{"compound": "AlN(0001) with a mixed 3:1 NH₂:NH₃ termination, one group on every top Al atom", "system": "reaction Mo(C6H6)2 → Mo(C6H6)* + C6H6, 1.00 nm² cell", "method": "HSE06-D3(BJ)//r²SCAN+rVV10", "remark": "r2SCAN+rVV10 missed its lab check on barriers; a lower path may exist; from a constrained structure, not a true saddle; the polar slab has an unscreened field", "activation barrier relative to the adsorbed state [eV]": 2.36}
{"compound": "gaseous Ge2", "system": "name: digermanium", "method": "ωB97M-V//ωB97X-D3(BJ)", "proportion of Ge 4p character in the vertically ionised molecular orbital [%]": 81, "proportion of Ge 4s character in the vertically ionised molecular orbital [%]": 12, "fraction of the vertically ionized orbital outside the occupied free-atom shells [%]": 7, "rms radius of the hole orbital for vertical ionization [Å]": 2.1}
{"compound": "bare Cu(111) slab", "system": "reaction Ru(tmm)(CO)3 → Ru(CO)3* + tmm* (Ru(tmm)(CO)3 = tricarbonyl(trimethylenemethane)ruthenium) at a full inhibitor layer of aniline (bound by aniline → C6H6N* + ½ H2; 5.4 per nm²), less one molecule per cell,, 1.48 nm² cell", "method": "r²SCAN+rVV10", "shortest of the 4 reacting Ru–C distances at the transition state [Å]": 2.82, "longest of 4 reacting Ru–C distances in the TS geometry [Å]": 3.92, "d(C–Cu) of the reacting pair at the TS [Å]": 3.06}
{"compound": "gaseous Cu(N2)⁺", "system": "singlet, cation of: (dinitrogen)copper", "method": "ωB97X-D3(BJ)", "ω_harm (mode 1 of 4, numbered by increasing wavenumber) [cm⁻¹]": 215, "ω_harm (mode 2 of 4, numbered by increasing wavenumber) [cm⁻¹]": 218, "ω_harm (mode 3 of 4, numbered by increasing wavenumber) [cm⁻¹]": 292, "ω_harm (mode 4 of 4, numbered by increasing wavenumber) [cm⁻¹]": 2511}
{"compound": "aqueous ligand substitution [VO(O₂)(OH)₂]⁻ + H₂O₂ → [VO(O₂)₂(H₂O)]⁻ + H₂O", "system": "ligand, in any protonation state: peroxide", "method": "r²SCAN-D4/SMD//B3LYP-D4 with no outer waters", "remark": "not checked against measurements, and ωB97M-V/SMD's mean absolute error on binding constants is 8.1 log units", "log K at 25 °C": 6.2}
{"compound": "gas-phase dissociation GaMe2(GeH3)⁻ → GaMe(GeH3)⁻ + CH3", "method": "ωB97M-V//ωB97X-D3(BJ)", "remark": "not checked against measurements", "D(0 K) [eV]": 1.95}
{"compound": "a-Al₂O₃ (7.2 OH/nm²)", "system": "C atom (in C2H2; bonded to H and C, and to Al of the surface) of reacted C2H2 (turned into C2H3O (with OH from the slab, on Al)), coverage 0.90 per nm²", "method": "HSE06 ΔSCF on r²SCAN+rVV10 geometries", "remark": "not checked against measurements; one small patch, and a learned potential made the glass; the surface is metastable, as it has a lower form; other products may be lower", "chemical shift ΔEb of the C 1s photoelectron line, referred to C attached to H and a second C in gas-phase C₂H₂ [eV]": -3.22}
{"compound": "native oxide of molybdenum, modeled as amorphous MoO₃ with 4.1 OH per nm²", "system": "reaction O-H* + HfCl4 → O-HfCl3* + HCl at a full inhibitor layer of (dimethylamino)trimethylsilane (bound by SiMe3(NMe2) + H* → SiC3H9* + C2H7N; 2.7 per nm²), less one molecule per cell,, 1.46 nm² cell, gas at 10 Pa", "method": "transition-state theory on optB88-vdW//r²SCAN+rVV10", "remark": "not checked against measurements; a surface atom is drawn up, over an unknown barrier; an unconfirmed saddle; one patch of a glass that a learned potential made; with estimated vibrations", "kB T² d ln k/dT for the reaction from the adsorbed state at 250 °C [eV]": 0.60, "log k (base 10, k in s⁻¹) for the surface reaction from the adsorbed state at 250 °C": 7.3, "log10 of the back-reaction rate constant in s⁻¹ at 250 °C": 12.3, "base-10 logarithm of the reactive sticking coefficient, 250 °C": 0.0}
{"compound": "zincblende AlSb", "system": "Al-site Cu (CuAl), charge -2, no free-carrier scattering, 1e20 defects/cm³", "method": "HSE06 (partly with r²SCAN force constants) + T-matrix and Boltzmann transport", "remark": "the same calculation in r2SCAN missed its lab check on dopants that give free carriers; the defect's scattering is probably a little low", "mode-averaged phonon-defect scattering rate at ν = 0.5 THz [ns⁻¹]": 0.025, "mode-averaged phonon-defect scattering rate at ν = 1 THz [ns⁻¹]": 0.66, "mode-averaged phonon-defect scattering rate at ν = 1.5 THz [ns⁻¹]": 17, "mode-averaged phonon-defect scattering rate at ν = 2 THz [ns⁻¹]": 53, "mode-averaged phonon-defect scattering rate at ν = 3 THz [ns⁻¹]": 40}
{"compound": "gas-phase reaction ZnMe(NC4H8) → ZnMe + NC4H8", "system": "NC4H8: pyrrolidino", "method": "a collision-limit estimate on PBE0-D3(BJ)", "remark": "not checked against measurements", "upper-limit estimate of log10(k∞ / s⁻¹) at T = 200 °C": -11.3, "upper-limit estimate of log10(k∞ / s⁻¹) at T = 300 °C": -6.1, "upper-limit estimate of log10(k∞ / s⁻¹) at T = 400 °C": -2.4}
{"compound": "bare W(110)", "system": "(cyclopentadienyl)tris(dimethylamido)hafnium adsorbed on a full inhibitor layer of 1,2,4-triazole (bound by triazole → C2H3N3*; 2.7 per nm²), 1.48 nm² cell", "method": "transition-state theory on rev-vdW-DF2//r²SCAN+rVV10", "remark": "not checked against measurements; with estimated vibrations", "Arrhenius E_des for intact molecular desorption at 250 °C [eV]": 0.97, "base-10 logarithm of the rate constant for desorption of the intact molecule in s⁻¹ at 150 °C": 7.6, "base-10 logarithm of the rate constant for desorption of the intact molecule in s⁻¹ at 250 °C": 9.8, "base-10 logarithm of the rate constant for desorption of the intact molecule in s⁻¹ at 350 °C": 11.3}
{"compound": "[Hf(OH)₄(H₂O)₂](aq) + HSO₃⁻(aq) + H⁺(aq) ⇌ [Hf(SO₃)(OH)₂(H₂O)₃](aq) + H₂O", "system": "ligand, in any protonation state: sulfite", "method": "r²SCAN-D4/SMD//B3LYP-D4 with 12 explicit outer waters", "remark": "not checked against measurements, and ωB97M-V/SMD's mean absolute error on binding constants is 1.8 log units", "log K at 25 °C": 7.0}